DFT results

When LaPt2Al3 (P6/mmm, no. 191) is calculated with PET-OMAD-S (machine-learned potential), the compression modulus is 116 GPa.
We ran HISS on IrRu3 (P6_3/mmc, no. 194) and found that its DOS near E_F (about ±0.2 eV) is 0.636 states/eV per atom.
When FeCo2Ga (Fm-3m) (+1.6% biaxial strain in the (001) plane) is calculated with PBEsol+DMFT, the largest long-lived d-shell local moment in the paramagnetic state is 2.591 Bohr magnetons and the largest instantaneous d-shell magnetic moment is 2.794 Bohr magnetons.
In the lab, As2S3 (phase not stated) shows a formation enthalpy of -20 kcal/mol (298 K). When anorpiment (As2S3) (P-1, no. 2) is calculated with r²SCAN+D3(BJ), the formation energy from the elements is -0.2 eV/atom.